First-principles data

HSE06 predicts that BaFGaSi in P4/nmm (constrained to the BaAlSiF lattice) (remark: doubtful: a control may not isolate what it is meant to, or may not be quite as described; without LO-TO splitting) has an ω_max(Γ) of 314 1/cm.

HSE06 gives CuRuZn₂ in P4/mmm an elastic-constant Debye temperature T_D of 409.7 K.

PBEsol predicts that ordered Ba₀.₅Ca₀.₅SnO₃ in Imm2 has an average electron effective mass of 0.34 m0.

PBEsol gives Ga₂InTi₃ in P4/mmm a resistivity–mean free path product in the basal plane of 8.672 10⁻¹⁶ Ω m², a c-axis resistivity–mean free path product of 35.44 10⁻¹⁶ Ω m², a Poisson's ratio (Hill) of 0.259, a longitudinal sound speed in the polycrystalline material of 5.609 km/s, a S-wave velocity of the polycrystalline material of 3.198 km/s and an elastic-constant Debye temperature T_D of 418.0 K.